First-principles data

crystal, symmetry, functional, result
La2SbO2, I4/mmm, r2SCAN, "electrons per atom (filled shells, La 5d) 1.4; band centre from the Fermi level (filled shells, La 5d) -3.73 eV; electrons per atom (filled shells, La 4f) 0.2; band centre from the Fermi level (filled shells, La 4f) -3.09 eV; electrons per atom (filled shells, Sb 5s) 1.7; band centre from the Fermi level (filled shells, Sb 5s) -8.46 eV"
RhIr5Ga6, Cmmm, r2SCAN, "electrons per atom (filled shells, Rh 4d) 8.4; band centre from the Fermi level (filled shells, Rh 4d) -3.41 eV; electrons per atom (filled shells, Ir 5d) 8.1; band centre from the Fermi level (filled shells, Ir 5d) -3.75 eV; electrons per atom (filled shells, Ga 4s) 1.0; band centre from the Fermi level (filled shells, Ga 4s) -8.76 eV"
Ca3ScTa3N8, R-3m, r2SCAN, "electrons per atom (filled shells, Sc 3d) 1.4; band centre from the valence band top (filled shells, Sc 3d) -2.66 eV; electrons per atom (filled shells, Ta 5d) 2.7; band centre from the valence band top (filled shells, Ta 5d) -3.90 eV; electrons per atom (filled shells, N 2p) 4.3; band centre from the valence band top (filled shells, N 2p) -2.83 eV"
weberite Pb2Sb2O7, Ima2, r2SCAN, "electrons per atom (filled shells, Sb 5p) 1.1; band centre from the valence band top (filled shells, Sb 5p) -5.33 eV; electrons per atom (filled shells, O 2p) 5.0; band centre from the valence band top (filled shells, O 2p) -2.98 eV"
CsMgBiPo3, P21/m, r2SCAN+rVV10, "electrons per atom (filled shells, Po 6p) 4.8; band centre from the valence band top (filled shells, Po 6p) -1.47 eV"
Mg5Au6Zn, Immm, r2SCAN, "electrons per atom (filled shells, Au 5d) 9.8; band centre from the Fermi level (filled shells, Au 5d) -5.08 eV; electrons per atom (filled shells, Zn 3d) 10; band centre from the Fermi level (filled shells, Zn 3d) -7.77 eV"
Cs4Ce3YSe8, R-3m, r2SCAN+rVV10, "electrons per atom (filled shells, Cs 5p) 6.0; band centre from the valence band top (filled shells, Cs 5p) -9.49 eV; electrons per atom (filled shells, Ce 5d) 1.7; electrons per atom (filled shells, Ce 4f) 1.2; band centre from the valence band top (filled shells, Ce 4f) -0.24 eV; electrons per atom (filled shells, Y 4d) 1.7"
AgScW2O8, C2/c, r2SCAN, "electrons per atom (filled shells, O 2p) 4.9; band centre from the valence band top (filled shells, O 2p) -3.68 eV"
Cu2AuGe4, C2/m, r2SCAN, "electrons per atom (filled shells, Ge 4p) 2.7; band centre from the Fermi level (filled shells, Ge 4p) -3.85 eV"
HfCuGa2, Cmcm, r2SCAN, "electrons per atom (filled shells, Ga 4p) 2.4; band centre from the Fermi level (filled shells, Ga 4p) -3.86 eV"
PdAsS, Pmn21, r2SCAN, "electrons per atom (filled shells, Pd 4d) 9.0; band centre from the Fermi level (filled shells, Pd 4d) -3.87 eV; electrons per atom (filled shells, As 4s) 1.7; band centre from the Fermi level (filled shells, As 4s) -11.31 eV; electrons per atom (filled shells, As 4p) 3.1; band centre from the Fermi level (filled shells, As 4p) -4.32 eV"
Ti3PtAl2N, Fd-3m, r2SCAN, "electrons per atom (filled shells, N 2p) 4.1; band centre from the Fermi level (filled shells, N 2p) -4.98 eV"
Hf3CuZn3, Imm2, r2SCAN, "electrons per atom (filled shells, Hf 5d) 3.4; band centre from the Fermi level (filled shells, Hf 5d) -1.82 eV; electrons per atom (filled shells, Cu 3d) 9.7; band centre from the Fermi level (filled shells, Cu 3d) -3.42 eV; electrons per atom (filled shells, Zn 3d) 9.9; band centre from the Fermi level (filled shells, Zn 3d) -7.29 eV"
Ni2Cu5Zn2, Cm, r2SCAN, "electrons per atom (filled shells, Ni 3d) 9.0; band centre from the Fermi level (filled shells, Ni 3d) -1.49 eV; electrons per atom (filled shells, Cu 3d) 9.8; band centre from the Fermi level (filled shells, Cu 3d) -3.15 eV; electrons per atom (filled shells, Zn 3d) 10; band centre from the Fermi level (filled shells, Zn 3d) -7.56 eV"
MnCu12Ga3, P4/mmm, r2SCAN, "electrons per atom (filled shells, Ga 4p) 2.8; band centre from the Fermi level (filled shells, Ga 4p) -4.09 eV"
KTlSeO4, Cmcm, r2SCAN, "electrons per atom (filled shells, K 3p) 6.0; band centre from the valence band top (filled shells, K 3p) -11.48 eV; electrons per atom (filled shells, Tl 6s) 1.9; band centre from the valence band top (filled shells, Tl 6s) -2.65 eV; electrons per atom (filled shells, Tl 6p) 0.5; band centre from the valence band top (filled shells, Tl 6p) -2.70 eV"
WFeNiIr, I-4m2, r2SCAN, "electrons per atom (filled shells, W 5d) 5.0; band centre from the Fermi level (filled shells, W 5d) -3.56 eV; electrons per atom (filled shells, Fe 3d) 6.6; band centre from the Fermi level (filled shells, Fe 3d) -3.10 eV; electrons per atom (filled shells, Ni 3d) 8.8; band centre from the Fermi level (filled shells, Ni 3d) -2.40 eV"
Sc2NiPt2Zn, Ibam, r2SCAN, "electrons per atom (filled shells, Zn 3d) 10; band centre from the Fermi level (filled shells, Zn 3d) -7.71 eV"
ZrTaPd4, Cmmm, r2SCAN, "electrons per atom (filled shells, Zr 4d) 2.9; band centre from the Fermi level (filled shells, Zr 4d) -2.81 eV; electrons per atom (filled shells, Ta 5d) 3.7; band centre from the Fermi level (filled shells, Ta 5d) -2.72 eV; electrons per atom (filled shells, Pd 4d) 9.2; band centre from the Fermi level (filled shells, Pd 4d) -3.40 eV"
SrCaV2O6, Pmc21, r2SCAN+U, "electrons per atom (filled shells, V 3d) 3.0; band centre from the valence band top (filled shells, V 3d) -3.76 eV; electrons per atom (filled shells, O 2p) 5.1; band centre from the valence band top (filled shells, O 2p) -3.66 eV"
SrPtS3, Pnma, r2SCAN, "electrons per atom (filled shells, Pt 5d) 8.3; band centre from the valence band top (filled shells, Pt 5d) -4.15 eV; electrons per atom (filled shells, S 3p) 4.8; band centre from the valence band top (filled shells, S 3p) -2.86 eV"
PbAu2F8, I422, r2SCAN, "electrons per atom (filled shells, F 2p) 5.5; band centre from the valence band top (filled shells, F 2p) -3.06 eV"
Ac2AlVO6, C2/m, r2SCAN+U, "electrons per atom (filled shells, Al 3p) 0.6; band centre from the valence band top (filled shells, Al 3p) -5.52 eV; electrons per atom (filled shells, Ac 6d) 1.0; band centre from the valence band top (filled shells, Ac 6d) -4.37 eV; electrons per atom (filled shells, Ac 5f) 0.4; band centre from the valence band top (filled shells, Ac 5f) -3.91 eV"
Sc2Ru3Sn, Cmmm, r2SCAN, "electrons per atom (filled shells, Sc 3d) 1.8; band centre from the Fermi level (filled shells, Sc 3d) -1.89 eV; electrons per atom (filled shells, Ru 4d) 7.6; band centre from the Fermi level (filled shells, Ru 4d) -1.74 eV; electrons per atom (filled shells, Sn 5s) 1.2; band centre from the Fermi level (filled shells, Sn 5s) -8.30 eV"